Calculated properties

formula & space group & case & theory & result \\
\hline
RbMnP & P4/nmm & at 600 K & r2SCAN+rVV10 & a-axis lattice thermal conductivity of a single 100 nm grain 2.7 W/m-K; lattice thermal conductivity along the b axis within a single 100 nm grain 2.7 W/m-K; lattice contribution to the thermal conductivity along c within one grain of size 100 nm 0.62 W/m-K \\
CaAlAsO & P63mc, hexagonal & - & r2SCAN & maximum phonon frequency 795 cm^-1; phonon band centre 277 cm^-1; ΘD from the first moment of the phonon DOS 531 K; max. phononic bandgap width 253 cm^-1; zero-point energy 51.4 meV per atom; cV(298 K) 0.533 kJ/(kg K) \\